Relaxed structures from a DFT study of these cases:
- a 2-atom In cluster on monolayer 1T-SnS2
- a single In adatom on monolayer 1T-SnS2
- a 3-atom In cluster on monolayer 1T-SnS2
- a 4-atom In cluster on monolayer 1T-SnS2
- a 5-atom In cluster on monolayer 1T-SnS2
- a 6-atom In cluster on monolayer 1T-SnS2

They can include metastable forms and reference structures, such as a clean host or a free molecule. Learned potentials proposed many of the starting structures, and made any amorphous part.

A slab (InS32Sn16), relaxed in r2SCAN+rVV10:
49
Lattice="14.6212 0 0 7.3106 12.6623 0 0 0 21.4" pbc="T T F"
S 3.652 2.109 2.017
S 7.313 2.104 2.016
S 10.969 2.119 1.994
S 14.618 2.114 1.996
S 5.479 5.282 2.016
S 9.141 5.277 2.004
S 12.79 5.295 1.979
S 16.454 5.278 2.006
S 7.32 8.44 1.994
S 10.981 8.429 1.979
S 14.607 8.434 1.979
S 18.267 8.435 1.996
S 9.14 11.602 1.997
S 12.798 11.611 2.006
S 16.438 11.603 1.996
S 20.11 11.611 1.984
Sn 0.018 0.01 3.419
Sn 10.948 0.011 3.418
Sn 12.793 3.214 3.438
Sn 5.483 9.476 3.418
Sn 9.18 9.472 3.438
Sn 16.408 9.473 3.438
Sn 3.663 0.001 3.482
Sn 7.303 0.002 3.481
Sn 1.832 3.171 3.482
Sn 5.483 3.166 3.489
Sn 9.133 3.171 3.48
Sn 3.653 6.324 3.481
Sn 7.313 6.324 3.481
Sn 10.966 6.331 3.465
Sn 14.621 6.331 3.467
Sn 12.794 9.497 3.467
S 1.803 1.041 4.939
S 9.152 1.043 4.939
S 12.798 1.029 4.933
S 10.974 4.228 4.939
S 14.613 4.222 4.94
S 5.479 7.405 4.939
S 9.148 7.39 4.939
S 12.789 7.384 4.935
S 16.449 7.389 4.939
S 10.963 10.544 4.94
S 7.29 10.569 4.933
S 14.624 10.55 4.939
S 18.297 10.564 4.934
S 5.487 1.048 4.959
S 3.651 4.228 4.959
S 7.314 4.223 4.959
In 20.101 11.605 6.963

A slab (InS32Sn16), relaxed in PBEsol:
49
Lattice="14.5828 0 0 7.2914 12.629 0 0 0 21.3437" pbc="T T F"
S 3.642 2.103 1.997
S 7.295 2.098 1.997
S 10.941 2.113 1.979
S 14.579 2.107 1.982
S 5.464 5.269 1.997
S 9.117 5.264 1.987
S 12.756 5.283 1.958
S 16.412 5.264 1.988
S 7.3 8.419 1.98
S 10.953 8.406 1.958
S 14.567 8.41 1.958
S 18.22 8.414 1.981
S 9.114 11.572 1.982
S 12.765 11.582 1.988
S 16.396 11.572 1.981
S 20.058 11.58 1.977
Sn 0.018 0.01 3.417
Sn 10.919 0.011 3.416
Sn 12.759 3.208 3.429
Sn 9.158 9.446 3.429
Sn 16.362 9.447 3.429
Sn 5.468 9.451 3.416
Sn 3.654 0.002 3.471
Sn 7.283 0.002 3.471
Sn 1.829 3.163 3.471
Sn 5.469 3.157 3.478
Sn 9.108 3.163 3.47
Sn 3.644 6.306 3.471
Sn 7.293 6.307 3.471
Sn 10.937 6.315 3.453
Sn 14.582 6.315 3.454
Sn 12.76 9.472 3.454
S 1.801 1.04 4.938
S 9.125 1.04 4.937
S 12.764 1.03 4.937
S 10.944 4.218 4.936
S 14.575 4.212 4.937
S 5.464 7.382 4.937
S 9.124 7.368 4.936
S 12.754 7.364 4.927
S 16.404 7.368 4.936
S 7.274 10.539 4.937
S 10.936 10.517 4.937
S 14.583 10.522 4.936
S 18.245 10.534 4.938
S 5.473 1.045 4.957
S 3.641 4.217 4.957
S 7.296 4.212 4.957
In 20.049 11.575 6.927

A slab (InS32Sn16), relaxed in rev-vdW-DF2:
49
Lattice="14.7316 0 0 7.3658 12.7579 0 0 0 21.5616" pbc="T T F"
S 3.68 2.124 2.023
S 7.369 2.119 2.024
S 11.052 2.135 2.002
S 14.729 2.13 2.004
S 5.519 5.322 2.024
S 9.21 5.317 2.013
S 12.886 5.338 1.983
S 16.579 5.318 2.014
S 7.375 8.503 2.002
S 11.066 8.491 1.983
S 14.715 8.496 1.983
S 18.405 8.498 2.003
S 9.209 11.691 2.004
S 12.895 11.7 2.014
S 16.562 11.691 2.003
S 20.262 11.698 1.993
Sn 0.017 0.01 3.447
Sn 11.031 0.01 3.445
Sn 5.524 9.548 3.445
Sn 3.691 0.002 3.509
Sn 7.358 0.002 3.509
Sn 1.847 3.195 3.509
Sn 5.524 3.189 3.517
Sn 9.201 3.195 3.508
Sn 12.89 3.241 3.462
Sn 3.681 6.371 3.509
Sn 7.367 6.371 3.508
Sn 11.049 6.379 3.491
Sn 14.732 6.379 3.491
Sn 9.251 9.542 3.462
Sn 16.529 9.543 3.462
Sn 12.89 9.569 3.491
S 1.817 1.049 4.984
S 9.221 1.05 4.984
S 12.895 1.039 4.976
S 5.529 1.055 5.007
S 3.678 4.261 5.007
S 7.37 4.255 5.007
S 11.056 4.259 4.984
S 14.724 4.254 4.986
S 9.217 7.445 4.984
S 12.885 7.439 4.977
S 16.573 7.445 4.985
S 5.52 7.461 4.984
S 7.347 10.648 4.976
S 11.046 10.624 4.986
S 14.734 10.63 4.985
S 18.433 10.642 4.978
In 20.253 11.693 7.033

A slab (In2S32Sn16), relaxed in r2SCAN+rVV10:
50
Lattice="14.6212 0 0 7.3106 12.6623 0 0 0 21.4" pbc="T T F"
S 14.597 2.148 1.94
S 3.654 2.11 1.997
S 7.318 2.138 2.005
S 10.986 2.103 1.975
S 5.534 5.244 1.991
S 9.109 5.254 2.016
S 12.83 5.258 1.988
S 16.401 5.252 1.972
S 7.311 8.436 2.01
S 14.624 8.446 2.019
S 10.959 8.468 2.013
S 18.257 8.498 1.981
S 9.169 11.587 1.992
S 12.757 11.598 2.03
S 16.469 11.589 2.016
S 20.071 11.603 1.966
Sn 14.615 0.049 3.419
Sn 5.487 3.138 3.425
Sn 9.189 3.13 3.447
Sn 16.404 3.147 3.416
Sn 7.318 6.32 3.425
Sn 18.23 6.334 3.4
Sn 9.159 9.509 3.436
Sn 20.073 9.539 3.41
Sn 10.963 0.003 3.469
Sn 12.793 3.167 3.457
Sn 11.015 6.308 3.465
Sn 14.618 6.34 3.48
Sn 12.799 9.497 3.502
Sn 16.433 9.505 3.491
Sn 10.964 12.661 3.494
Sn 14.625 12.655 3.494
S 1.849 1.09 4.936
S 12.775 1.081 4.929
S 3.676 4.178 4.942
S 7.288 4.226 4.95
S 10.981 4.174 4.947
S 14.626 4.21 4.924
S 16.419 7.408 4.949
S 7.316 10.503 4.942
S 18.283 10.552 4.942
S 5.46 1.098 4.954
S 9.18 1.076 4.956
S 5.543 7.393 4.993
S 9.082 7.412 4.957
S 12.83 7.39 4.968
S 10.937 10.542 4.961
S 14.629 10.529 4.976
In 5.401 5.152 6.935
In 7.375 8.544 6.979

A slab (In2S32Sn16), relaxed in r2SCAN+rVV10:
50
Lattice="14.6212 0 0 7.3106 12.6623 0 0 0 21.4" pbc="T T F"
S 7.171 8.355 1.942
S 9.142 11.773 1.944
S 3.648 2.123 2.015
S 7.32 2.102 2.008
S 10.958 2.097 2.007
S 14.627 2.131 2.003
S 5.468 5.276 2.013
S 9.148 5.264 1.996
S 12.809 5.267 2.002
S 16.429 5.289 1.972
S 11.097 8.365 1.951
S 14.637 8.433 2.006
S 18.263 8.426 2.004
S 12.807 11.605 2.001
S 16.454 11.617 2.009
S 20.1 11.611 1.992
Sn 9.149 9.489 3.342
Sn 3.676 0.006 3.436
Sn 14.619 0.03 3.417
Sn 16.446 3.215 3.447
Sn 7.317 6.309 3.432
Sn 10.998 6.317 3.449
Sn 18.234 6.311 3.447
Sn 20.079 9.485 3.417
Sn 7.315 0.001 3.479
Sn 10.962 0.002 3.475
Sn 5.485 3.164 3.482
Sn 9.14 3.159 3.474
Sn 12.789 3.168 3.479
Sn 14.614 6.335 3.484
Sn 12.821 9.475 3.455
Sn 16.444 9.5 3.483
S 12.813 1.048 4.93
S 5.468 1.058 4.939
S 3.63 4.238 4.946
S 7.301 4.231 4.936
S 10.968 4.227 4.94
S 14.642 4.229 4.946
S 16.454 7.366 4.947
S 14.617 10.548 4.946
S 18.293 10.54 4.932
S 1.831 1.052 4.955
S 9.143 1.052 4.955
S 9.109 7.24 4.996
S 5.489 7.383 4.955
S 12.796 7.382 4.954
S 7.189 10.625 5.028
S 11.073 10.65 4.999
In 7.365 8.396 6.874
In 9.205 11.589 6.881

A slab (In2S32Sn16), relaxed in r2SCAN+rVV10:
50
Lattice="14.6212 0 0 7.3106 12.6623 0 0 0 21.4" pbc="T T F"
S 3.671 2.107 1.985
S 7.297 2.102 1.978
S 10.961 2.109 1.987
S 14.629 2.107 2.004
S 5.488 5.275 2.022
S 9.133 5.281 1.99
S 12.791 5.279 1.988
S 16.461 5.264 2.002
S 7.309 8.441 2.02
S 18.279 8.442 2.026
S 10.97 8.458 1.98
S 14.62 8.453 1.989
S 9.15 11.597 1.99
S 12.779 11.616 1.951
S 16.44 11.602 1.993
S 20.119 11.598 2.007
Sn 1.874 3.145 3.45
Sn 9.093 3.158 3.402
Sn 12.801 3.161 3.406
Sn 14.647 6.347 3.423
Sn 10.948 6.373 3.401
Sn 12.796 9.546 3.429
Sn 14.581 12.639 3.427
Sn 18.275 12.633 3.426
Sn 3.655 0.002 3.467
Sn 5.48 3.168 3.484
Sn 3.661 6.334 3.494
Sn 7.301 6.339 3.496
Sn 5.482 9.49 3.499
Sn 9.133 9.496 3.484
Sn 16.449 9.495 3.489
Sn 7.349 12.633 3.452
S 5.488 1.045 4.938
S 1.827 1.054 4.945
S 9.146 1.067 4.942
S 7.33 4.208 4.946
S 14.6 4.234 4.947
S 9.161 7.376 4.949
S 12.788 7.373 4.941
S 10.974 10.553 4.935
S 14.601 10.568 4.936
S 12.772 1.068 4.952
S 3.649 4.214 4.96
S 10.98 4.213 4.974
S 5.479 7.384 4.979
S 16.432 7.381 4.959
S 7.315 10.562 4.962
S 18.267 10.57 4.959
In 10.929 2.029 6.941
In 12.847 5.36 6.923

A slab (In2S32Sn16), relaxed in PBEsol:
50
Lattice="14.5828 0 0 7.2914 12.629 0 0 0 21.3437" pbc="T T F"
S 12.748 11.584 1.935
S 3.66 2.099 1.964
S 7.28 2.09 1.958
S 10.932 2.103 1.977
S 14.592 2.1 1.988
S 5.467 5.264 1.999
S 9.112 5.263 1.971
S 12.759 5.267 1.977
S 16.415 5.255 1.992
S 7.288 8.419 1.999
S 10.945 8.437 1.959
S 14.582 8.426 1.982
S 18.228 8.419 2.008
S 9.126 11.568 1.964
S 16.4 11.574 1.982
S 20.062 11.572 1.992
Sn 1.871 3.138 3.438
Sn 9.065 3.147 3.393
Sn 12.768 3.152 3.4
Sn 14.605 6.33 3.43
Sn 10.921 6.362 3.392
Sn 12.763 9.52 3.423
Sn 7.332 12.598 3.438
Sn 14.542 12.603 3.422
Sn 18.226 12.601 3.43
Sn 3.646 0 3.453
Sn 5.466 3.16 3.467
Sn 3.65 6.319 3.487
Sn 7.282 6.32 3.478
Sn 5.467 9.466 3.486
Sn 9.111 9.473 3.467
Sn 16.407 9.471 3.483
S 5.472 1.044 4.931
S 1.824 1.051 4.937
S 7.309 4.195 4.94
S 9.136 7.359 4.94
S 10.945 10.525 4.931
S 14.561 10.537 4.939
S 9.122 1.069 4.951
S 12.744 1.067 4.954
S 3.642 4.2 4.955
S 10.938 4.209 4.962
S 14.562 4.216 4.954
S 5.471 7.365 4.972
S 12.749 7.352 4.95
S 16.389 7.363 4.961
S 7.298 10.532 4.955
S 18.223 10.541 4.961
In 10.924 2.063 6.89
In 12.789 5.294 6.891

A slab (In2S32Sn16), relaxed in rev-vdW-DF2:
50
Lattice="14.7316 0 0 7.3658 12.7579 0 0 0 21.5616" pbc="T T F"
S 12.87 11.706 1.946
S 3.696 2.124 1.993
S 7.355 2.12 1.982
S 11.047 2.131 1.998
S 14.739 2.123 2.018
S 5.527 5.319 2.033
S 9.202 5.319 2.003
S 12.885 5.315 1.999
S 16.587 5.305 2.012
S 7.364 8.502 2.033
S 11.049 8.518 1.983
S 14.732 8.512 1.991
S 18.418 8.504 2.033
S 9.216 11.685 1.993
S 16.567 11.691 1.991
S 20.272 11.687 2.013
Sn 9.162 3.183 3.434
Sn 12.897 3.186 3.446
Sn 11.032 6.421 3.435
Sn 14.755 6.394 3.449
Sn 12.89 9.62 3.439
Sn 14.688 12.732 3.439
Sn 18.413 12.73 3.449
Sn 3.68 0.002 3.489
Sn 1.888 3.17 3.479
Sn 5.522 3.192 3.51
Sn 3.688 6.383 3.526
Sn 7.357 6.384 3.529
Sn 5.524 9.562 3.528
Sn 9.204 9.569 3.509
Sn 16.573 9.568 3.509
Sn 7.406 12.727 3.479
S 5.532 1.05 4.976
S 1.842 1.062 4.991
S 9.209 1.069 4.982
S 12.868 1.074 4.999
S 3.679 4.243 5.009
S 7.385 4.236 4.999
S 11.063 4.244 5.03
S 14.711 4.266 4.999
S 5.523 7.442 5.029
S 9.232 7.434 4.999
S 12.886 7.438 4.982
S 16.55 7.439 5.003
S 7.372 10.64 5.009
S 11.063 10.632 4.975
S 14.707 10.646 4.971
S 18.405 10.653 5.003
In 10.989 2.011 7.009
In 12.959 5.426 7.009

A slab (In3S32Sn16, net moment 0.5 μB), relaxed in r2SCAN+rVV10:
51
Lattice="14.6212 0 0 7.3106 12.6623 0 0 0 21.4" pbc="T T F"
S 9.286 5.155 1.845
S 5.295 5.202 1.856
S 7.322 8.65 1.923
S 3.621 2.078 1.99
S 7.31 2.094 1.974
S 11.008 2.109 2.049
S 14.61 2.096 2.035
S 12.852 5.241 2.008
S 16.456 5.255 2.033
S 14.632 8.438 2.04
S 10.943 8.473 1.993
S 18.269 8.456 2.025
S 9.118 11.628 2.024
S 12.794 11.642 2.015
S 16.46 11.586 2.012
S 20.105 11.641 2.04
Sn 7.292 6.34 3.137
Sn 5.457 3.166 3.317
Sn 10.971 6.306 3.31
Sn 9.146 3.145 3.446
Sn 10.972 0 3.522
Sn 14.608 0.004 3.53
Sn 12.824 3.147 3.516
Sn 16.427 3.136 3.499
Sn 14.656 6.311 3.488
Sn 18.269 6.348 3.455
Sn 9.127 9.536 3.474
Sn 12.794 9.535 3.46
Sn 16.453 9.5 3.505
Sn 20.109 9.537 3.477
Sn 14.666 12.641 3.456
Sn 10.929 12.651 3.475
S 5.484 1.074 4.91
S 3.703 4.191 4.94
S 12.776 7.376 4.924
S 1.833 1.048 4.99
S 9.124 1.057 4.966
S 12.807 1.075 5.008
S 7.238 4.11 4.976
S 14.616 4.213 4.99
S 10.979 4.267 4.955
S 5.391 7.45 4.969
S 9.245 7.397 4.974
S 16.457 7.376 4.962
S 7.328 10.544 4.981
S 10.951 10.555 4.954
S 14.626 10.562 4.963
S 18.27 10.556 4.973
In 7.214 6.383 6.786
In 5.471 2.998 6.985
In 11.1 6.415 6.98

A slab (In3S32Sn16), relaxed in r2SCAN+rVV10:
51
Lattice="14.6212 0 0 7.3106 12.6623 0 0 0 21.4" pbc="T T F"
S 14.615 2.107 1.916
S 3.655 2.095 1.994
S 7.303 2.091 2.001
S 10.987 2.113 1.987
S 5.352 5.2 1.977
S 9.265 5.211 1.975
S 12.804 5.269 1.996
S 16.436 5.283 1.994
S 10.96 8.438 2.006
S 14.63 8.446 2.016
S 18.255 8.444 2.001
S 7.318 8.584 1.975
S 9.137 11.619 1.997
S 12.801 11.613 2.017
S 16.428 11.595 2.008
S 20.116 11.624 1.986
Sn 14.622 0.05 3.414
Sn 5.464 3.128 3.428
Sn 9.158 3.128 3.425
Sn 12.837 3.142 3.415
Sn 16.41 3.143 3.419
Sn 7.307 6.329 3.363
Sn 11.006 6.329 3.425
Sn 18.235 6.334 3.429
Sn 9.155 9.532 3.428
Sn 20.081 9.533 3.423
Sn 14.621 6.338 3.481
Sn 12.805 9.504 3.492
Sn 16.437 9.507 3.488
Sn 14.624 12.647 3.487
Sn 10.972 12.659 3.481
Sn 18.273 12.661 3.465
S 9.153 1.05 4.943
S 1.802 1.054 4.924
S 5.479 1.059 4.944
S 12.83 1.075 4.916
S 10.978 4.223 4.947
S 14.607 4.199 4.924
S 12.785 7.358 4.947
S 16.45 7.38 4.944
S 7.318 10.561 4.947
S 10.938 10.559 4.948
S 18.28 10.568 4.942
S 3.666 4.227 4.955
S 14.634 10.56 4.978
S 7.304 4.067 5.07
S 5.345 7.457 5.069
S 9.276 7.466 5.06
In 5.419 5.245 6.888
In 9.198 5.237 6.871
In 7.318 8.511 6.87

A slab (In3S32Sn16), relaxed in r2SCAN+rVV10:
51
Lattice="14.6212 0 0 7.3106 12.6623 0 0 0 21.4" pbc="T T F"
S 9.11 5.293 1.948
S 12.934 11.526 1.949
S 7.289 2.104 1.986
S 10.975 2.096 1.984
S 14.607 2.119 2.01
S 3.63 2.212 1.956
S 5.467 5.288 1.966
S 12.811 5.276 1.985
S 16.457 5.264 2.016
S 7.293 8.449 1.966
S 14.643 8.417 2.041
S 18.287 8.435 2.015
S 10.961 8.463 1.986
S 9.039 11.579 1.955
S 16.481 11.6 2.041
S 20.118 11.605 2.014
Sn 3.612 0.026 3.4
Sn 5.439 3.195 3.403
Sn 9.15 3.169 3.385
Sn 10.968 6.319 3.385
Sn 7.267 6.356 3.382
Sn 9.091 9.521 3.401
Sn 12.809 9.499 3.429
Sn 14.627 12.647 3.43
Sn 14.624 0.022 3.503
Sn 12.796 3.164 3.474
Sn 16.431 3.152 3.505
Sn 14.662 6.298 3.466
Sn 18.268 6.328 3.498
Sn 16.496 9.469 3.492
Sn 20.102 9.506 3.496
Sn 18.325 12.644 3.464
S 9.138 1.07 4.934
S 7.303 4.23 4.894
S 10.93 4.241 4.909
S 5.511 7.37 4.941
S 9.126 7.389 4.893
S 12.78 7.38 4.934
S 1.708 1.124 5.01
S 12.764 1.058 4.959
S 3.672 4.218 4.957
S 14.603 4.245 4.96
S 16.453 7.381 4.979
S 7.322 10.54 4.956
S 14.619 10.553 4.989
S 18.283 10.551 4.978
S 5.639 1.126 5.073
S 10.982 10.382 5.072
In 12.739 11.637 6.899
In 7.488 2.267 6.969
In 10.917 8.213 6.968

A slab (In3S32Sn16), relaxed in r2SCAN+rVV10:
51
Lattice="14.6212 0 0 7.3106 12.6623 0 0 0 21.4" pbc="T T F"
S 16.45 11.607 1.924
S 3.641 2.118 2.005
S 7.325 2.105 1.981
S 10.949 2.102 1.978
S 14.645 2.11 2.002
S 5.504 5.294 1.991
S 9.137 5.281 2.028
S 12.762 5.293 1.981
S 16.461 5.255 2.001
S 7.314 8.439 2.028
S 10.961 8.441 2.029
S 14.619 8.461 1.979
S 18.277 8.457 1.98
S 9.134 11.58 1.992
S 12.805 11.598 1.982
S 20.092 11.599 1.98
Sn 1.829 3.165 3.425
Sn 5.525 3.173 3.412
Sn 12.752 3.173 3.404
Sn 3.683 6.368 3.414
Sn 14.594 6.363 3.404
Sn 16.448 9.537 3.417
Sn 7.293 12.621 3.415
Sn 10.98 12.622 3.414
Sn 14.657 12.642 3.417
Sn 18.241 12.643 3.417
Sn 9.138 3.174 3.487
Sn 7.32 6.336 3.504
Sn 10.958 6.336 3.505
Sn 5.488 9.494 3.485
Sn 9.138 9.486 3.505
Sn 12.786 9.492 3.489
S 9.139 1.034 4.922
S 16.452 7.382 4.95
S 14.64 10.562 4.923
S 18.252 10.566 4.922
S 1.828 1.079 5.003
S 5.479 1.058 4.953
S 12.799 1.056 4.95
S 3.636 4.211 5.001
S 7.303 4.206 4.963
S 10.97 4.207 4.961
S 14.649 4.204 5.003
S 5.466 7.386 4.963
S 9.138 7.386 4.988
S 12.807 7.389 4.961
S 7.302 10.566 4.964
S 10.975 10.565 4.964
In 3.804 2.027 6.936
In 14.453 2.026 6.944
In 16.435 5.466 6.944

A slab (In3S32Sn16), relaxed in r2SCAN+rVV10:
51
Lattice="14.6212 0 0 7.3106 12.6623 0 0 0 21.4" pbc="T T F"
S 12.625 5.178 1.773
S 16.624 5.17 1.908
S 14.617 8.643 1.906
S 3.682 2.088 2.031
S 7.295 2.102 2.039
S 10.919 2.082 2.01
S 14.669 2.093 1.976
S 9.089 5.249 2.009
S 5.498 5.256 2.027
S 7.319 8.435 2.041
S 18.28 8.443 2.033
S 10.973 8.492 1.973
S 9.156 11.618 1.996
S 12.787 11.643 2.029
S 16.439 11.631 2.026
S 20.103 11.618 2.04
Sn 14.63 6.336 3.131
Sn 12.802 3.167 3.296
Sn 10.971 6.337 3.293
Sn 3.668 0.008 3.508
Sn 7.3 0.003 3.524
Sn 9.093 3.139 3.502
Sn 1.873 3.153 3.468
Sn 5.48 3.155 3.525
Sn 3.671 6.311 3.472
Sn 7.279 6.309 3.489
Sn 5.481 9.496 3.511
Sn 9.143 9.535 3.46
Sn 12.805 9.543 3.464
Sn 16.439 9.52 3.47
Sn 7.346 12.647 3.461
Sn 18.242 12.646 3.489
S 12.793 1.078 4.926
S 10.99 4.235 4.945
S 9.159 7.374 4.925
S 1.83 1.055 4.958
S 5.481 1.054 5.002
S 9.136 1.057 4.996
S 14.584 4.126 4.979
S 3.649 4.222 4.982
S 7.312 4.218 4.996
S 5.491 7.37 4.969
S 12.692 7.402 4.976
S 16.526 7.432 4.965
S 14.619 10.545 4.979
S 7.328 10.561 4.965
S 10.968 10.554 4.957
S 18.265 10.568 4.968
In 14.737 6.411 6.808
In 12.858 3.023 6.96
In 10.872 6.454 6.96

A slab (In3S32Sn16), relaxed in PBEsol:
51
Lattice="14.5828 0 0 7.2914 12.629 0 0 0 21.3437" pbc="T T F"
S 3.628 2.169 1.939
S 5.459 5.27 1.941
S 7.28 8.424 1.941
S 9.05 11.56 1.939
S 7.28 2.102 1.983
S 10.943 2.097 1.99
S 14.57 2.112 1.992
S 16.413 5.247 1.981
S 9.095 5.273 1.964
S 12.769 5.261 1.99
S 10.934 8.43 1.983
S 14.593 8.403 2.015
S 18.24 8.413 1.975
S 12.847 11.527 1.953
S 16.425 11.576 2.015
S 20.068 11.578 1.982
Sn 3.602 0.025 3.379
Sn 5.433 3.192 3.391
Sn 9.128 3.161 3.418
Sn 7.248 6.34 3.386
Sn 10.941 6.301 3.417
Sn 9.067 9.485 3.39
Sn 12.773 9.47 3.424
Sn 14.591 12.619 3.424
Sn 14.583 0.018 3.479
Sn 16.39 3.148 3.479
Sn 12.764 3.155 3.484
Sn 14.624 6.281 3.456
Sn 18.22 6.312 3.468
Sn 16.455 9.443 3.461
Sn 20.049 9.48 3.468
Sn 18.279 12.61 3.456
S 3.659 4.206 4.939
S 7.271 4.205 4.923
S 10.909 4.226 4.942
S 5.486 7.357 4.932
S 9.108 7.387 4.923
S 7.301 10.514 4.939
S 12.75 1.046 4.965
S 1.761 1.088 4.971
S 5.548 1.086 5.026
S 9.1 1.061 4.957
S 14.584 4.222 4.965
S 12.745 7.375 4.957
S 16.415 7.365 4.964
S 10.948 10.438 5.026
S 14.583 10.524 4.975
S 18.235 10.517 4.964
In 7.393 2.206 6.931
In 10.9 8.28 6.931
In 12.759 11.577 6.872

A slab (In3S32Sn16), relaxed in rev-vdW-DF2:
51
Lattice="14.7316 0 0 7.3658 12.7579 0 0 0 21.5616" pbc="T T F"
S 9.185 5.329 1.941
S 7.344 2.112 1.996
S 11.061 2.112 1.994
S 14.72 2.133 2.022
S 3.657 2.221 1.966
S 5.5 5.323 1.953
S 12.909 5.312 1.994
S 16.578 5.3 2.022
S 7.348 8.522 1.953
S 11.05 8.532 1.996
S 18.419 8.502 2.015
S 13.031 11.613 1.976
S 9.112 11.67 1.966
S 20.273 11.698 2.021
S 14.748 8.485 2.057
S 16.599 11.691 2.057
Sn 3.644 0.022 3.445
Sn 5.481 3.22 3.42
Sn 9.219 3.192 3.407
Sn 7.316 6.408 3.371
Sn 11.052 6.367 3.407
Sn 9.159 9.591 3.42
Sn 14.737 0.021 3.534
Sn 12.895 3.187 3.506
Sn 16.557 3.174 3.534
Sn 14.773 6.345 3.494
Sn 18.404 6.377 3.514
Sn 16.62 9.541 3.523
Sn 12.905 9.57 3.477
Sn 20.252 9.579 3.513
Sn 14.738 12.744 3.476
Sn 18.465 12.739 3.493
S 7.356 4.272 4.92
S 9.185 7.441 4.92
S 9.208 1.083 4.985
S 12.863 1.063 5.01
S 3.704 4.252 4.997
S 11.01 4.275 4.954
S 14.718 4.276 5.011
S 5.556 7.424 4.969
S 12.873 7.431 4.986
S 16.58 7.436 5.026
S 7.377 10.613 4.997
S 14.732 10.632 5.047
S 18.424 10.629 5.025
S 1.723 1.132 5.064
S 5.681 1.144 5.125
S 11.057 10.455 5.125
In 7.555 2.34 7.037
In 10.957 8.235 7.037
In 12.82 11.735 6.974

A slab (In4S32Sn16), relaxed in r2SCAN+rVV10:
52
Lattice="14.6212 0 0 7.3106 12.6623 0 0 0 21.4" pbc="T T F"
S 7.292 2.204 1.945
S 12.745 11.576 1.881
S 14.735 2.043 1.986
S 3.658 2.117 1.988
S 10.854 2.05 1.973
S 5.493 5.27 2.012
S 9.108 5.28 1.992
S 16.421 5.25 2.015
S 12.777 5.409 1.968
S 7.279 8.432 2.022
S 14.628 8.441 1.988
S 18.288 8.438 2.03
S 10.965 8.457 1.971
S 16.527 11.547 1.958
S 9.159 11.606 1.994
S 20.103 11.585 2.034
Sn 7.277 0.032 3.356
Sn 1.871 3.147 3.436
Sn 9.091 3.163 3.422
Sn 12.786 3.157 3.367
Sn 10.907 6.363 3.395
Sn 14.625 6.35 3.408
Sn 12.785 9.547 3.369
Sn 16.476 9.504 3.443
Sn 7.34 12.617 3.44
Sn 11.02 12.647 3.413
Sn 18.253 12.629 3.446
Sn 5.482 3.17 3.483
Sn 3.697 6.308 3.491
Sn 7.296 6.342 3.5
Sn 5.489 9.48 3.523
Sn 9.134 9.501 3.475
S 5.428 1.086 4.939
S 7.317 4.217 4.947
S 9.154 7.403 4.948
S 14.608 10.466 4.941
S 11.028 10.567 4.914
S 1.845 1.041 4.951
S 9.192 1.102 4.984
S 3.645 4.177 4.96
S 5.514 7.397 5.004
S 12.793 7.412 4.951
S 16.394 7.414 4.967
S 7.334 10.549 4.97
S 18.264 10.545 4.965
S 12.795 0.922 5.079
S 10.825 4.312 5.05
S 14.734 4.29 5.078
In 10.944 2.119 6.877
In 14.695 2.076 6.884
In 12.768 5.249 6.879
In 14.646 8.507 6.946

A slab (In4S32Sn16), relaxed in r2SCAN+rVV10:
52
Lattice="14.6212 0 0 7.3106 12.6623 0 0 0 21.4" pbc="T T F"
S 7.322 1.999 1.582
S 3.488 2.013 1.93
S 11.126 2.016 1.942
S 5.486 5.477 1.932
S 9.132 5.461 1.94
S 12.707 11.559 1.949
S 16.544 11.568 1.945
S 10.955 8.44 2.047
S 18.278 8.437 2.035
S 7.315 8.472 2.045
S 9.115 11.595 2.038
S 20.133 11.597 2.035
S 14.619 2.095 2.056
S 12.794 5.28 2.102
S 16.447 5.277 2.098
S 14.61 8.42 2.069
Sn 9.119 3.145 3.083
Sn 5.494 3.154 3.071
Sn 7.315 0.014 3.157
Sn 12.815 3.132 3.522
Sn 16.421 3.134 3.513
Sn 7.308 6.383 3.477
Sn 10.949 6.356 3.524
Sn 18.287 6.364 3.512
Sn 5.495 9.507 3.522
Sn 9.127 9.507 3.528
Sn 12.761 9.483 3.49
Sn 16.483 9.485 3.484
Sn 7.312 12.647 3.533
Sn 10.926 12.642 3.466
Sn 18.322 12.635 3.469
Sn 14.618 6.33 3.571
S 5.53 1.025 4.915
S 9.101 1.015 4.919
S 14.623 10.597 4.925
S 1.849 1.029 4.992
S 12.773 1.025 4.994
S 3.607 4.247 4.988
S 11.015 4.244 5.009
S 14.62 4.2 5.008
S 7.307 4.264 4.993
S 5.501 7.386 4.988
S 9.113 7.386 4.992
S 12.78 7.402 5.007
S 16.455 7.399 5.002
S 7.315 10.556 5.015
S 10.964 10.581 4.978
S 18.292 10.581 4.98
In 5.423 3.332 6.683
In 9.173 3.318 6.68
In 14.604 12.614 6.752
In 7.282 2.251 8.984

A slab (In4S32Sn16), relaxed in r2SCAN+rVV10:
52
Lattice="14.6212 0 0 7.3106 12.6623 0 0 0 21.4" pbc="T T F"
S 12.785 5.179 1.923
S 10.857 8.479 1.912
S 14.722 8.483 1.931
S 3.689 2.129 1.971
S 7.286 2.121 1.973
S 10.97 2.105 2.018
S 14.613 2.105 2.013
S 5.48 5.245 1.974
S 9.104 5.246 1.97
S 16.492 5.258 1.98
S 18.278 8.444 2.038
S 7.302 8.455 2.023
S 9.127 11.605 2.016
S 16.452 11.602 2.032
S 12.803 11.66 1.971
S 20.106 11.603 2.053
Sn 10.94 6.319 3.294
Sn 14.647 6.317 3.315
Sn 12.786 9.521 3.299
Sn 12.793 3.125 3.428
Sn 9.101 9.521 3.434
Sn 0.001 0.002 3.519
Sn 3.654 0.058 3.451
Sn 7.312 0.056 3.461
Sn 1.877 3.131 3.454
Sn 9.091 3.13 3.451
Sn 5.486 3.165 3.481
Sn 3.71 6.304 3.467
Sn 7.261 6.307 3.451
Sn 16.48 9.517 3.454
Sn 20.105 9.501 3.531
Sn 18.282 12.66 3.525
S 7.292 4.204 4.948
S 11.009 4.213 4.949
S 1.855 1.074 4.977
S 5.489 1.084 4.952
S 9.116 1.073 4.977
S 12.797 1.103 4.981
S 3.686 4.212 4.955
S 14.573 4.202 4.965
S 5.483 7.364 4.985
S 9.154 7.432 4.957
S 12.774 7.364 4.999
S 16.438 7.433 4.982
S 7.347 10.536 4.984
S 10.913 10.529 4.971
S 14.67 10.528 4.981
S 18.243 10.532 4.991
In 12.795 5.177 6.741
In 10.895 8.494 6.727
In 14.672 8.485 6.73
In 12.778 7.389 9.008
